Computed values

With AM05, we obtain for orthorhombic Al3BP3Sb (space group Pmm2) a mean density of states in a window of roughly ±0.4 eV centred on E_F of 0.091 states/eV per atom.
With r2SCAN+D3(BJ)+SOC, we obtain for W2AuPd3 (space group Pmm2) (+1.6% uniaxial strain along [001]) a mean density of states in a window of roughly ±0.2 eV centred on E_F of 0.507 states/eV per atom, an E(ε) − E(0) of 3.800 meV per atom and a uniaxial stress (tension positive) of 4.931 GPa.
Calculations on MgCdO2 (space group R3m) with PBEsol+D3(BJ) (remark: doubtful) yield a static k value of 8.4.
Calculations on monoclinic Zn3PI3 (space group Pm) with DFT (LDA) yield a conduction-band effective mass of 0.17 m_0.